DFT results

* amorphous 2:1:3 indium-gallium-zinc oxide, O atom (bonded to 1 In, 1 Ga and 2 Zn at 1.88 to 2.17 Å), pristine, quenched model 2: HSE06 on r2SCAN geometries (remark: such values missed their lab check; a learned potential made the glass) oxygen-17 quadrupolar coupling C_Q -4.36 MHz
* magnesium- and zirconium-codoped wurtzite AlN, with 8.33% and 8.33% of cation sites occupied, respectively, (0001) film, biaxial strain ε = +2%, one Al40Mg4Zr4N48 quasirandom cell, no domain walls: r2SCAN+rVV10 clamped-ion piezoelectric constant e33 -0.34 C m⁻², ionic contribution to the piezoelectric coefficient e33 2.78 C m⁻², frozen-ion elastic constant C33 393 GPa